Calculated properties

Within r²SCAN, Cs2AuIF8 [Immm, No. 71] is found to have a formation energy of -2.0 eV per atom.
Within r2SCAN+U, Sm4Mo4O11 [Pbam] is found to have a formation energy of -2.8 eV per atom.